{"formula": "rhombohedral PdNiRb2F6", "sg": "R-3m", "case": "transition: Néel", "xc": "r2SCAN+U linear response", "Néel temperature in the mean-field approximation (linear response) [K]": 760, "Curie-Weiss temperature from linear response [K]": -612, "magnon bandwidth from linear-response theory [meV]": 278, "spin-wave speed c from linear-response exchange parameters [km s⁻¹]": 55.5}